formula	space group	functional	result
C$_{15}$H$_{10}$ClFO	P$\bar{1}$	r2SCAN+rVV10 shifted to the HSE06 gap	calculated offset of the absorption onset above the band gap 0.14 eV
LaO$_{6}$PtSr$_{2}$	Fm$\bar{3}$m	DFT (r2SCAN)	Curie transition temperature 128 K; magnetic transition temperature (MFA) 198 K; Weiss constant θ 198 K; magnon energy bandwidth 153 meV; spin-wave stiffness 229 meV Å²; exchange stiffness constant 0.59 pJ/m